First-principles data

Calculations on holes in LiSbO3 [Pnna] with HSE06 + spin-orbit coupling yield a maximum PF/τ at 300 K of 9.3 ×10¹⁰ W/(m K² s), a maximum PF/τ at 600 K of 19 ×10¹⁰ W/(m K² s) and a maximum PF/τ at 900 K of 24 ×10¹⁰ W/(m K² s).
With r²SCAN, we obtain for Mg5Al7O16 [P2/m] a centroid of the Mg-projected phonon DOS of 352 cm-1, a centroid of the Al-projected phonon DOS of 396 cm-1 and a centroid of the O-projected phonon DOS of 491 cm-1.